Simulation summary

Within DFT-r2SCAN, BaPb2IF5 (space group #129) is found to have a magnetization M of 0.0 μB/atom.

Within r²SCAN+U, NaV2F6 (space group Pc) (remark: the magnetic order is undecided) is found to have a largest atomic magnetic moment of 1.88 μB, a net magnetization of 0.50 T and an energy gain of the FM state over the most stable alternative spin configuration of 1 meV per magnetic atom.

CaCeRhAs2 (space group P63mc) was studied in DFT-r2SCAN, where its formation energy from the elements equals -1.2 eV/atom.

Ba3As2O (space group #99) was studied in r²SCAN+rVV10, where its formation energy from the elements equals -1.7 eV/atom.

Within DFT-r2SCAN, Ag3AuP6 (space group #2) is found to have a density of 6.03 g/cm^3, an energy relative to competing phases of 2 meV atom⁻¹ and a crystal binding energy relative to isolated atoms of 3.31 eV/atom.

Tb4N2Se3 (space group #12) was studied in DFT-r2SCAN (remark: 4f levels left out), where its calculated E_g equals 1.7 eV.

Within DFT-r2SCAN, MnSiF6 (space group #225) is found to have a magnetization M of 0.0 μB/atom.

Within DFT-r2SCAN, NbNiPt (space group #44) is found to have a shear modulus of 78.7 GPa and a Young's modulus (Y) of 213 GPa.

LaPtGa4 (space group Cmcm) (no spin) was studied in DFT-r2SCAN, where its bulk modulus B_0 equals 90 GPa.

Pd6Sn2As (space group #189) was studied in DFT-r2SCAN, where its magnetization M equals 0.0 μB/atom.

NaZr2TiF11 (space group C2/m) was studied in DFT-r2SCAN, where its density equals 3.49 g/cm^3 and its energy relative to competing phases equals 18 meV atom⁻¹.

cotunnite-type TiO2 (space group #62) (NSP calculation) was studied in r²SCAN+U, where its density equals 5.04 g/cm^3. When TiO2 (rutile, P42/mnm) is measured, the density is 4.26 g/cm³ (298 K).

Within DFT-HSE06, AgAuS (space group #62) is found to have a calculated E_g of 1.4 eV.

Within DFT-r2SCAN, KIr2Sb2 (space group #139) (NSP calculation) is found to have a calculated E_g of 0.0 eV.

KCa2InBr6 (space group #38) was studied in DFT-HSE06, where its calculated lowest direct bandgap equals 4.41 eV.

Co3Ni2Rh (space group #189) (j: 0.2, double counting: fixed, kelvin: 600) was studied in PBEsol+DMFT at 600 K with J = 0.2 eV and a fixed double counting, paramagnetic, where its DMFT gap in the paramagnetic phase equals 0.0 eV, its m*/m_DFT from DMFT equals 1.6, its DMFT electronic specific heat coefficient per formula unit equals 80.1 mJ/(mol K²), its maximum single-axis long-lived local moment of the paramagnetic phase from DMFT equals 0.4 μB and its largest equal-time local moment along one axis in DMFT equals 1.39 μB.

GdPdZnGa3 (space group #63) was studied in r²SCAN+rVV10, where its density equals 8.43 g/cm^3, its energy relative to competing phases equals 44 meV atom⁻¹, its crystal binding energy relative to isolated atoms equals 3.85 eV/atom and its DOS(E_F) equals 0.26 per eV per atom.

Hg3SeS3 (space group #2) was studied in r²SCAN+rVV10, where its volume per atom equals 25 Å³/atom.

Within DFT-PBE, LaPS (space group #11) is found to have a volume per atom of 23 Å³/atom.

KBF4 (space group #82) was studied in DFT-PBE, where its magnetization M equals 0.0 μB/atom.

Te3O8 (space group #5) was studied in DFT-r2SCAN, where its density equals 5.80 g/cm^3 and its crystal binding energy relative to isolated atoms equals 3.65 eV/atom.

PaAsTe (space group #129) was studied in r²SCAN+rVV10 (remark: the magnetic order is undecided), where its magnetization M equals 0.0 μB/atom.

Within DFT-PBE, Nb2Co4GaSn (space group #166) is found to have a largest atomic magnetic moment of 1.12 μB, a net magnetization of 0.46 T, a magnitude of the spin polarization at the Fermi level of 53 % and an energy gain of the FM state over the most stable alternative spin configuration of 13 meV per magnetic atom.

Within DFT-r2SCAN, NbCrB4 (space group #191) is found to have a calculated E_g of 0.0 eV.